DFT results

* the gas-phase reaction C6H5NH2 + Si(CH3)(OSiH3)3 → CH4 + Si(OSiH3)3(NHC6H5), second reactant: a molecular model of a methyl; surface modeled: a low-k organosilicate: ωB97X-D3(BJ) reaction entropy ΔSr (298 K, 1 bar) -37.0 J/(mol K), ΔZPVE from reactants to products -3.7 kJ mol⁻¹
* gas-phase ligand exchange Nb(N(CH3)2)5 + AlH3 → NbH(N(CH3)2)4 + AlH2(N(CH3)2): ωB97X-D3(BJ) reaction entropy ΔSr (298 K, 1 bar) 51.7 J/(mol K), ΔZPVE from reactants to products 6.2 kJ mol⁻¹
* gas-phase conversion of TiBr₄ to TiBr₃I via protonolysis by HI with release of HBr: ωB97X-D3(BJ) reaction entropy ΔSr (298 K, 1 bar) 9.6 J/(mol K), ΔZPVE from reactants to products 1.3 kJ mol⁻¹
* the gas-phase ligand exchange MoO2F2 + Al(CH3)3 → MoO2(CH3)F + Al(CH3)2F: ωB97X-D3(BJ) reaction entropy ΔSr (298 K, 1 bar) 13.4 J/(mol K), ΔZPVE from reactants to products 1.7 kJ mol⁻¹